crystal, symmetry, system, functional, remark, result
PbHg2ZnSe4, "Pm, monoclinic", -, GGA-PBEsol, -, effective mass of electrons 0.22 mₑ
Pd7Ni, "Fm-3m, cubic", -, TM, "doubtful: the run may have ended in a false, metastable or unconverged electronic or spin state", DOS near E_F (about ±0.2 eV) 2.295 states/eV per atom; largest single-site spin moment (m_max) 0.002 Bohr magnetons
CsRbGeCl4, "I4mm, tetragonal", -, HSE06, -, computed band gap 2.33 eV
Al2BP3, "P3m1, trigonal", at 6 GPa, PBE0, -, computed direct band gap 2.984 eV
LuTaO4, "P2/c, monoclinic", +0.8% uniaxial strain along [010], HSE06, -, computed direct band gap 6.205 eV; strain energy 0.197 meV/atom; axial stress under uniaxial loading (tensile positive) 0.649 GPa
Ca6GeO8, "Fm-3m, cubic", on the lattice of Sr6GeO8, HLE17, -, computed band gap 3.11 eV
Li2LaGaO4, "I-42m, tetragonal", on the lattice of Li2LaAlO4, MACE-MPA-0 (machine-learned potential), without LO-TO splitting, highest Γ-point phonon frequency 605 1/cm
K2CdSnS4, C2, +1.6% uniaxial strain along [010], HSE06, -, computed direct band gap 2.980 eV
rock-salt TiC, "Fm-3m, cubic", +0.5% uniaxial strain along [110], WC, -, DOS near E_F (about ±0.2 eV) 0.152 states/eV per atom; Fermi-surface average of v_F 5.546 10⁵ m/s
Ti2CSi MAX phase, -, -, HSE12, -, computed band gap 0.00 eV
AuMgCu2, "P4/mmm, tetragonal", -, GGA-PBEsol, -, DOS near E_F (about ±0.2 eV) 0.312 states/eV per atom; Fermi-surface average of v_F 9.561 10⁵ m/s; G_VRH 44.78 GPa; modulus of elasticity (Hill average) 119.8 GPa; C11 158.4 GPa; C12 107.3 GPa
ZnHgSe2, Cm, +1% uniaxial strain along [001], r²SCAN, without LO-TO splitting, highest Γ-point phonon frequency 204 1/cm
Gd3Pd5RhIn3, Imm2, -, GGA-PBEsol, -, excess enthalpy over a mechanical mixture of Fm-3m GdPd2In and Fm-3m GdRh2In 10.45 meV/atom; VRH Poisson's ratio 0.386; v_L (polycrystal) 3.860 km/s; aggregate shear-wave velocity V_S 1.666 km/s; Debye characteristic temperature from elastic data 210.5 K
WMoC2, "Amm2, orthorhombic", -, HSE06, doubtful: it includes the strain energy of another functional's geometry, ΔH_f -0.20 eV atom⁻¹
Cd3Pt6CoNi2, "C2/m, monoclinic", -, HSE03, -, net spin moment 0.45 μB per atom
rhombohedral Al4C3, -, +1.2% uniaxial strain along [11-20], GGA-PBEsol, -, computed direct band gap 1.892 eV